Task: estimate the GGA-PBEsol result for CdB2SiO6 [R-3].
Answer: second-order elastic constant C13 99.35 GPa, second-order elastic constant C33 190.3 GPa, second-order elastic constant C44 48.04 GPa, VRH Poisson's ratio 0.297, speed of sound (longitudinal, polycrystalline) 7.701 km s⁻¹ and transverse acoustic velocity vT in polycrystalline form 4.137 km s⁻¹

Task: estimate the GGA-PBEsol result for AlGa₃In₂P₆ [P3m1].
Answer: second-order elastic constant C13 38.18 GPa, second-order elastic constant C33 168.4 GPa, second-order elastic constant C44 34.00 GPa, VRH Poisson's ratio 0.270, Vickers hardness (empirical model) 6.333 GPa and speed of sound (longitudinal, polycrystalline) 5.682 km s⁻¹

Task: estimate the GGA-PBEsol result for FePtMnNi5 [P4/mmm].
Answer: second-order elastic constant C13 174.2 GPa, second-order elastic constant C33 303.1 GPa, second-order elastic constant C44 141.8 GPa, largest atomic spin magnetic moment 3.236 Bohr magnetons, VRH Poisson's ratio 0.295 and speed of sound (longitudinal, polycrystalline) 5.716 km s⁻¹

Task: estimate the vdW-DF3-opt1 result for HfPbSc₂O₆ [R3].
Answer: second-order elastic constant C13 95.08 GPa, second-order elastic constant C33 200.7 GPa, second-order elastic constant C44 58.79 GPa, VRH Poisson's ratio 0.318, speed of sound (longitudinal, polycrystalline) 5.679 km s⁻¹ and transverse acoustic velocity vT in polycrystalline form 2.936 km s⁻¹

Task: estimate the GGA-PBEsol result for Mg₄RbP₂As [P4/mmm].
Answer: second-order elastic constant C13 9.25 GPa, second-order elastic constant C33 42.09 GPa, second-order elastic constant C44 4.31 GPa and VRH Poisson's ratio 0.285

Q: What does vdW-DF3-opt1 give for InK₂H₅ [P4/mmm]?
A: The second-order elastic constant C13 is 10.11 GPa, the second-order elastic constant C33 is 64.00 GPa, the second-order elastic constant C44 is 10.82 GPa, the VRH Poisson's ratio is 0.252, the speed of sound (longitudinal, polycrystalline) is 3.716 km s⁻¹ and the transverse acoustic velocity vT in polycrystalline form is 2.139 km s⁻¹.

Q: What does GGA-PBEsol give for TiZrBa₂N₄ [I-4]?
A: The second-order elastic constant C13 is 76.09 GPa, the second-order elastic constant C33 is 86.12 GPa, the second-order elastic constant C44 is 35.98 GPa, the VRH Poisson's ratio is 0.352, the speed of sound (longitudinal, polycrystalline) is 4.924 km s⁻¹ and the transverse acoustic velocity vT in polycrystalline form is 2.353 km s⁻¹.

Task: estimate the r²SCAN result for Ga2AlBAs4 [P-42m].
Answer: second-order elastic constant C13 57.01 GPa, second-order elastic constant C33 133.9 GPa, second-order elastic constant C44 69.42 GPa, VRH Poisson's ratio 0.227, Vickers hardness (empirical model) 8.570 GPa and speed of sound (longitudinal, polycrystalline) 5.741 km s⁻¹